Simulation summary

optB88-vdW//rev-vdW-DF2 gives the reaction Al(N(CH3)2)* → Al* + N(CH3)2* on Mo(321) (remark: this method puts whole depositions too far uphill) a reaction energy E_rxn, non-interacting separate adsorbates of -0.46 eV.
RPBE//rev-vdW-DF2 gives the reaction CNC(CH2)NC* → CH2CNC* + CN* on Ru(0001) (remark: not checked against measurements) a reaction energy E_rxn, non-interacting separate adsorbates of 0.07 eV.
ωB97M-V//r2SCAN+rVV10 predicts that the reaction [C2H2N3]* + HfCp(NMe2)3 → NMe2* + [C2H2N3]Hf(C5H5)(NMe2)2 (HfCp(NMe2)3 = (cyclopentadienyl)tris(dimethylamido)hafnium) at a full inhibitor layer of 1,2,4-triazole (bound by triazole + OH* → C2H2N3* + H2O; 3.4 per nm²) on a-SiO2 with an OH site density of 4.1 sites/nm² (1.45 nm² periodic slab model) (remark: not checked against measurements; one patch of a glass that a learned potential made; the separated products may be too high; the slab has a lower form) has a ΔE_r for non-interacting reactants going to non-interacting products of -0.72 eV.
r2SCAN+rVV10//rev-vdW-DF2 predicts that the surface reaction CH3CHNHCH3_ads → CH3CNHCH3_ads + H_ads on single-crystal Ir(111) (remark: not checked against measurements) has a reaction energy E_rxn, non-interacting separate adsorbates of -0.31 eV.
rev-vdW-DF2 predicts that the reaction Rh(CH3C(O)CHC(CH2)O)* → Rh* + CH3C(O)CHC(CH2)O* on Rh(111) (remark: this method puts whole depositions too far uphill) has a reaction energy E_rxn, non-interacting separate adsorbates of 0.39 eV.